DFT results

Q: What does PBE+D3(BJ) give for a sheet of Bi4Sb2Te9 [C2/m] (2 layers)?
A: The conduction band minimum below the vacuum level is 4.38 eV.

Q: What does DFT-PBE give for the trigonal calcium lead fluoride Ca2PbF6(10-10) surface [P-3m1] (t_film = 3.5 Å)?
A: The conduction band minimum below the vacuum level is 3.52 eV.

Q: What does DFT-r2SCAN give for the (11-20) surface of SnSiGe2 [P3m1] (4.1 Å film, hydrogen-capped)?
A: The conduction band minimum below the vacuum level is 2.74 eV.

Task: estimate the PBE0@PBE result for the (010) surface of AlTaO4 [Pbcn] (16.9 Å film).
Answer: conduction band minimum below the vacuum level 2.81 eV